First-principles data

amorphous Ga-Zn oxide (Ga:Zn = 5:1), O atom (bonded to 2 Ga and 1 Zn; 3.76 Å from the defect) at interstitial H (charge -1; as a hydroxyl; nearest metals Ga at 2.4 Å, Ga at 2.6 Å, Zn at 2.6 Å, Ga at 2.7 Å and Zn at 2.9 Å) / LAK on r2SCAN geometries (remark: such values missed their lab check; a learned potential made the glass; metals trap two of the electrons; includes a lasting rearrangement of the glass) / ¹⁷O C_Q 4.68 MHz
β-Ga2O3 (space group C2/m), Ti_{Ga}-V_{Ga} complex, charge +1, spin 1/2, on the Ga site with 4 O at a mean 1.84 Å and the Ga site with 4 O at a mean 1.84 Å, about C2 symmetry, nucleus: Ga with 6 O at 1.91 to 2.09 Å, 4.48 Å from the atom with the most spin, mean of 2 alike / DD-PBE0 on HSE06 geometries (remark: the ground state is unsure; may be spin-contaminated) / nuclear quadrupole coupling constant (NQCC) of gallium-69 -14.2 MHz / Voronoi atomic spin population ρ 0.003 electrons
SiH3(NMe2) adsorbed on TiN(111), with a full layer of F in the places of the next N, adsorbed without dissociation, 1.08/nm² / r2SCAN+rVV10 (remark: not checked against measurements; an idealized termination) / ΔE_ads (negative means binding) -0.44 eV
antipolar Pbca HfO2 (100) slab in vacuum (6 cation layers), both surfaces with 1 × (2 Cl in place of one O) per 26 Å² cell each, indexed to a 10.0 Å × 5.2 Å × 5.0 Å cell / LDA on r2SCAN+rVV10 geometries (remark: not checked against measurements; the bare film is only metastable) / formation energy of the Cl-substituted slab from the clean slab and HCl with loss of H2O, per O replaced by 2 Cl (negative if favourable) -1.711 eV
cubic InP (space group F-43m), P vacancy at the P-core 30° Shockley partial, Burgers vector 1/6⟨112⟩, line along ⟨110⟩, glide plane (111), core structure: glide set, with its core atoms paired along the line, one defect per 16.7 Å of line / DFT-r2SCAN (remark: this method missed its lab check in Si; includes the potential of a charged line, which depends on the cell) / segregation energy from the bulk (charge state +1) to the dislocation core (charge state -1), Fermi level at mid-gap, sign chosen so that positive means attraction 1.19 eV / defect–dislocation interaction energy at defect charge q = +1, with attraction counted as positive 0.74 eV / defect–dislocation interaction energy at defect charge q = -1, with attraction counted as positive 1.68 eV
protonolysis reaction Si(CH3)3(OH)(g) + H2O(g) → Si(CH3)2(OH)2(g) + CH4(g) / transition-state theory with Eckart tunneling on ωB97M-V//ωB97X-D3(BJ) (remark: this method missed its lab check on rates) / common logarithm of the high-pressure limiting rate coefficient in cm³ molecule⁻¹ s⁻¹ at 100 °C -39.0 / common logarithm of the high-pressure limiting rate coefficient in cm³ molecule⁻¹ s⁻¹ at 200 °C -34.0 / common logarithm of the high-pressure limiting rate coefficient in cm³ molecule⁻¹ s⁻¹ at 300 °C -30.6 / common logarithm of the high-pressure limiting rate coefficient in cm³ molecule⁻¹ s⁻¹ at 400 °C -28.2
gas-phase dissociative ionization e⁻ + ScH(OiPr)2 → ScH(OiPr) + OiPr⁺ (rearranged) + 2 e⁻ / B2GP-PLYP-D3(BJ)//ωB97X-D3(BJ) (remark: not checked against measurements) / thermodynamic energy threshold E_thr at 0 K 10.84 eV
β-Si3N4 (space group P63/m), Tc_{Si} defect, charge -2, spin 1/2, about C1 symmetry, nucleus: Tc with 5 N at 1.96 to 2.45 Å, part of the defect and with the most spin / PBEsol on HSE06 geometries / Voronoi atomic spin population ρ 0.655 electrons
bulk SiGe (F-43m) in which 1.56% of the germanium sites are occupied by vanadium (impurity density 3.7×10²⁰ cm⁻³), atomically ordered alloy, neutral dopants on a regular lattice, r2SCAN cell of the dopant-free crystal, SOC off / TASK on r2SCAN geometries (remark: not checked against measurements) / computed E_g (undoped host) 1.105 eV
elementary step CH3OH(ad) → CH3O(ad) + H(ad) on acac-modified Ir(211) (ligand density 1.6 nm⁻²), 1.82 nm² cell, acac: acetylacetonate / RPBE//rev-vdW-DF2 (remark: the layer has a lower arrangement that the search missed; the barrier may be too high, as the path starts above the reactants' lowest state; the search may have missed a lower arrangement of the layer; the clean surface's cell may differ in width) / coverage-induced shift of the transition-state energy from its clean-surface value, both relative to the gas phase 0.03 eV
amorphous In-Ga-Zn-O (In:Ga:Zn = 4:1:1), O atom (of those within 4 Å) whose 1s level changes most at an O vacancy holding one H (charge +1) / HSE06 on r2SCAN geometries (remark: such values missed their lab check; a learned potential made the glass; some sites include a lasting rearrangement of the glass) / ¹⁷O C_Q magnitude (mean of 21 sites) 3.64 MHz / smallest absolute ¹⁷O quadrupole coupling constant C_Q among 21 sites 0.85 MHz / greatest magnitude of C_Q = e²qQ/h for ¹⁷O among 21 sites 6.23 MHz / 1σ dispersion in the magnitude of C_Q (e²qQ/h) for ¹⁷O over 21 sites 1.57 MHz / ¹⁷O C_Q magnitude (mean of the 4 sites with 2 In and 1 Ga neighbors) 5.18 MHz / mean abs(C_Q) of ¹⁷O over 3 sites coordinated by 3 In 4.48 MHz
GaN(10-10) with one NH2 on each surface Ga atom and one H on each surface N atom, C atom (in C5H7O2, which has no bond to the surface; bonded to H and 2 C) of reacted acetylacetone (enol) (split into C5H7O2 (with no bond to the surface) and H (on N)), coverage 1.01 × 10¹⁴ cm⁻² / PBEsol ΔSCF on r2SCAN+rVV10 geometries (remark: its lab check passed, but had no case like this; other products may be lower) / C 1s core-level binding energy (CLBE, from the surface's pre-adsorption vacuum level, aligned to one measured peak) 288.13 eV
amorphous Hf2Si2O5N2 network, reaction Si-O + NH3 → Si-NH2 + H-O of one molecule with one Si-O bond, at the bond with the lowest-energy activated complex found / PBE0-D3(BJ) on r2SCAN+rVV10 geometries (remark: barely checked against measurements; a learned potential made the glass; probably about 0.2 eV too low, to judge by coupled cluster on molecules; the search is unsure in glasses with a metal; includes the molecule's move from another atom, where it may react more easily) / E_TS − E(lowest state of the molecule beside the bond) 1.88 eV
hexagonal WC (space group P-6m2), WC-type, uniaxial tension along [0001], other stress components relaxed / DFT-r2SCAN (remark: past the first instability in r2SCAN) / ε_trans (⊥ load, ⊥ [2-1-10]) at ε_axial = +15% -2.1 % / ε_trans (⊥ load, ⊥ [2-1-10]) at ε_axial = +17.5% -2.4 % / ε_trans (⊥ load, ⊥ [2-1-10]) at ε_axial = +20% -2.7 % / ε_trans (⊥ load, ⊥ [2-1-10]) at ε_axial = +22.5% -3.1 % / ε_trans (⊥ load, ⊥ [2-1-10]) at ε_axial = +25% -3.5 % / ε_trans (⊥ load, ⊥ [2-1-10]) at ε_axial = +27.5% -3.9 %
interstitial H in the HfO2/Si(001) interface region, 0.5 Å into the Si from interface 2, the lower (001) face of Si against HfO2, bonded to 1 O at charge +1, bonded to 2 Hf at charge -1, Fermi level at the VBM of Si, against H2 molecules / DFT-r2SCAN (remark: one site in one model; not checked against measurements) / E_f (q = 0) 1.50 eV
monoclinic ZrO2 (space group P21/c), Ru on Zr's site, charge +1, spin 3/2, about C1 symmetry, nucleus: Zr with 7 O at 2.05 to 2.33 Å, 3.37 Å from the atom with the most spin / PBEsol on HSE06 geometries (remark: hardly checked against measurements for such a metal; the isotropic part is numerically unsure by about 3 MHz; the isotropic part lacks core polarization) / ⁹¹Zr Fermi contact term A_iso -5.30 MHz